r2SCAN+rVV10 run on amorphous SiO2 with 4.1 OH per nm², reaction Ru(acac)2(CO)2 → Ru(acac)2(CO)* + CO (Ru(acac)2(CO)2 = bis(acetylacetonato)dicarbonylruthenium) at a full inhibitor layer of (dimethylamino)trimethylsilane (bound by SiMe3(NMe2) + H* → SiC3H9* + C2H7N; 2.8 per nm²), less one molecule per cell,, 1.45 nm² cell (remark: an unconfirmed saddle; one patch of a glass that a learned potential made; the slab has a lower form) finished: Bader charge of the reacting O atom at the transition state = -1.47 e, Bader charge of the reacting Ru atom at the transition state = 1.41 e, Bader charge of the reacting C atom at the transition state = 1.18 e